Simulation summary

Boltzmann equation in PET-OMat, on a structure that the potential relaxed and DFT didn't run on NiMgSi2O6 (space group C2/c, No. 15), temperature: 300 finished: phonon ⟨Γ/ω⟩ at room temperature (MLIP, BTE) = 1.30 %, MLIP-BTE fraction of phonon thermal conductivity arising from intermode tunneling at room temperature = 5.00 %, relative contribution of four-phonon processes to the scattering of heat-carrying modes at room temperature, from the Boltzmann transport equation with a machine-learned potential = 5.0 %, cutoff MFP giving half of the total lattice thermal conductivity at room temperature by the BTE with a machine-learned force field = 38.6 nm